Computed values

ordered ZnS0.25Se0.75 (Cm) by SevenNet-l3i5 (machine-learned potential) -> volume 22.8 Å³/atom
Ti6GeSi2 (P31m) by r2SCAN -> lattice constant a 6.901 Å, lattice constant c 3.459 Å